clean MgO(100) surface, surface Mg atom (bonded to 5 O, and to Cl of the adsorbate; 0.1 Å above the adsorbate-free surface's top heavy atom; one of 4 alike) beside intact adsorbed TiCl4, areal coverage of 0.71 per square nanometer by PBEsol ΔSCF on r2SCAN+rVV10 geometries (remark: its lab check passed, but had no case like this; its calibration, in a metal, may not carry over; a bond of the surface opens) => core-level Mg 2p3/2 binding energy (from the vacuum level of the adsorbate-free surface, calibrated to one measured line) 53.86 eV
amorphous InGaZnO4 with 6.9 OH per nm², Mg atom (in HMgO; bonded to O, and to 3 O of the surface) of the adsorbed product of the step O-Mg(C5H5)* + H2O → O-Mg(OH)* + CpH (earlier: MgCp2 binds at O-H and loses Cp as CpH), coverage 0.86 per nm² by PBEsol ΔSCF on r2SCAN+rVV10 geometries (remark: its lab check passed, but had no case like this; one small patch, and a learned potential made the glass; the surface is metastable, as it has a lower form; its calibration, in a metal, may not carry over; the product may have lower forms) => core-level Mg 2p3/2 binding energy (from the vacuum level of the adsorbate-free surface, calibrated to one measured line) 55.45 eV